Q: What does r²SCAN+rVV10 give for a top In atom (originally bonded to 3 O and 3 F) carrying 1 Cl (the surface has 1 F fewer) on F-covered bixbyite In2O3(111) with 3.4 F atoms per nm² (A = 1.78 nm² per surface cell)?
A: The Bader charge of the In atom is 1.97 e, the outward displacement of the In atom is 0.01 Å, the length of the In atom's shortest bond to the surface is 2.10 Å and the number of the In atom's remaining bonds to the surface is 5.

Q: What does r²SCAN+rVV10 give for a top In atom (originally bonded to 6 F) carrying 1 NMe2 (the surface has 1 F fewer) on InF3 (01-12) (A = 1.17 nm² per surface cell)?
A: The Bader charge of the In atom is 2.12 e, the total Bader charge of the ligands is -0.40 e, the outward displacement of the In atom is 0.07 Å, the length of the In atom's shortest bond to the surface is 2.09 Å and the number of the In atom's remaining bonds to the surface is 5.

Task: estimate the r²SCAN+rVV10 result for a neutral In atom on Ga's site in clean GaN (11-20) facet (lateral cell area of 1.14 nm²).
Answer: Bader charge of the In atom (in the top atomic layer) 1.50 e, Bader charge of the In atom (in the second atomic layer) 1.57 e, Bader charge of the In atom (in the third atomic layer) 1.57 e, Bader charge of the In atom (in the fourth atomic layer) 1.58 e and Bader charge of the In atom (in the fifth atomic layer) 1.58 e